DFT results

DFT (r2SCAN) predicts that Mg4Al11Ge4BN20 (space group P1) has a bulk modulus of 194 GPa.